Calculated properties

HSE06 on r2SCAN+rVV10 geometries gives wurtzite AlN with Y on 16.7% of the cation sites (stress-free, one quasi-random Al40Y8N48 cell, lowest unconstrained path found for polarization reversal in 48 formula units) (remark: not checked against measurements) a ferroelectric switching barrier of 59.2 meV per formula unit.
r2SCAN on r2SCAN+rVV10 geometries predicts that a surface O atom (bonded to 2 Al; 1.9 Å below the adsorbate-free surface's top heavy atom) beside intact adsorbed InMe3 on amorphous Al2O3 with 7.2 F atoms/nm² (adsorption density 0.90 nm⁻²) (remark: one small patch, and a learned potential made the glass; the surface is metastable, as it has a lower form; at best metastable, as a reacted form is lower; a bond of the surface opens) has an O Bader charge (ground state) of -1.62 e and a Bader charge of O with the core hole (hole charge included) of -0.88 e.
rev-vdW-DF2 predicts that scission of surface-bound C2H5 into surface-bound CH3 and CH2 on Ir(111) has a d_TS(C–C) of the breaking bond of 1.88 angstrom, a magnitude of the imaginary frequency at the transition state in the rigid-slab approximation of 552 cm^-1, a net Bader charge of the adsorbate at the transition state of -0.07 e and a zero-point vibrational energy correction to the forward reaction barrier of -0.08 eV.
scalar-relativistic PBE0 predicts that an isolated neutral Li–F atom pair (lowest-lying state found, measured from the free-atom dissociation limit) (remark: not checked against measurements) has an interatomic potential energy U(r) at r = 0.6 Å of 52.85 eV, an interatomic potential energy U(r) at r = 0.7 Å of 32.90 eV, an interatomic potential energy U(r) at r = 0.8 Å of 18.18 eV, an interatomic potential energy U(r) at r = 0.9 Å of 8.349 eV, an interatomic potential energy U(r) at r = 1 Å of 2.202 eV and an interatomic potential energy U(r) at r = 1.1 Å of -1.497 eV.
PBEsol ΔSCF on r2SCAN+rVV10 geometries predicts that a surface Ti atom (bonded to 3 O, and to 2 F of the adsorbate; 1.0 Å above the adsorbate-free surface's top heavy atom) beside reacted F2 (split into 2 × F (on Ti)) on TiN(111), with a full layer of O in the places of the next N, and H on one O in three (coverage 1.08 per nm²) (remark: its lab check passed, but had no case like this; an idealized termination; other products may be lower) has a binding energy offset of the titanium 2p3/2 photoemission peak from the substrate's own peak of 1.56 eV.
r2SCAN+rVV10 gives the reaction O-H* + Hf(MeCp)2Me(OMe) → O-Hf(MeCp)2(OMe)* + CH4 (Hf(MeCp)2Me(OMe) = methoxo(methyl)bis(methylcyclopentadienyl)hafnium) at a full inhibitor layer of acetylacetone (enol) (bound by Hacac + OH* → C5H7O2* + H2O; 3.3 per nm²) on a-HfO2 slab with 6.7 surface OH per nm² (1.19 nm² surface unit cell) (remark: not checked against measurements; a higher saddle may lie on the way; a spectator ligand has slipped on or left its metal; a surface atom is drawn up, over an unknown barrier; an unconfirmed saddle; one patch of a glass that a learned potential made) a transition-state energy relative to the separated reactants of 2.11 eV, an activation energy from the adsorbed state of 2.86 eV and a change in transition-state energy due to the inhibitor (inhibited − uninhibited, most favorable site on each) of 2.74 eV.
HSE06 on r2SCAN geometries predicts that an O atom (bonded to 1 In, 1 Ga and 2 Zn; 3.78 Å from the defect) at an O vacancy holding one H (charge +1; as H on metal; the missing O was bonded to 2 In, 1 Ga and 1 Zn; nearest metals Zn at 2.1 Å, Ga at 2.2 Å, In at 2.6 Å, In at 2.7 Å and Ga at 3.3 Å) in a-InGaZnO4 at a low density of 4.75 g/cm³ (remark: such values missed their lab check; a learned potential made the glass) has an oxygen-17 quadrupolar coupling C_Q of -2.86 MHz.
PBE0-D3(BJ) gives gaseous In(nPr)Cl2 a distance from the central In to the ligand C atom of 2.147 angstrom, a distance from the central In to the ligand Cl atom of 2.327 angstrom, an IAO atomic charge at the In center of 0.96 e and a Bader partial charge on the In centre of 1.43 e.
DFT-HSE06 gives interstitial magnesium (Mg_i) diffusion in wurtzite ZnO (path: the lowest for long-range travel within one plane, charge +2) (remark: a rival form or path lies close; not checked against measurements) a lowest principal value of the migration dipole tensor, P_saddle − ⟨P_ground⟩ with the ground state averaged over its orientations (positive when it dilates the lattice) of 0.3 eV, an intermediate principal value of the saddle-point elastic dipole tensor relative to the orientation-averaged ground state (positive = expansive) of 1.9 eV and a largest principal value of the saddle-point elastic dipole tensor relative to the orientationally averaged ground-state dipole tensor (positive for lattice expansion) of 3.2 eV.
ωB97M-V//r2SCAN+rVV10 gives HF/bixbyite-Y2O3(111) (clean surface) (coverage 0.52 per nm², reacted: split into F (on Y) and H (on O), 1 F-H bond opened) (remark: not checked against measurements) an energy change on reactive adsorption of the gas-phase molecule (negative if exothermic) of -3.18 eV.
r2SCAN on r2SCAN+rVV10 geometries gives an F atom (in F5W; bonded to W; accepting an H bond from O; one of 5 alike) of the adsorbed product of the step O-H* + WF6 → O-WF5* + HF on hydroxylated α-cristobalite SiO2(101) (single silanols, 4.9 OH/nm²) (adsorption density 0.61 nm⁻²) (remark: the product may have lower forms; less sure, as electrons probably drifted into a level that the hole pulls down) a Bader charge of F with the core hole (hole charge included) of 0.05 e and a change in adsorbate Bader electron population from the ground state to the core-hole state (overestimates electron transfer) of 0.18.
ωB97X-D3(BJ) predicts that the reaction Hf(CH3O)4(g) + SiH4(g) → Hf(CH3O)3(SiH3)(g) + CH3OH(g) has an activation entropy at 298 K and 1 bar relative to the separated reactants on the singlet surface of -122.8 J/(mol K) and a ZPE(TS) − ΣZPE(isolated reactants) for the singlet path of -0.1 kJ mol⁻¹.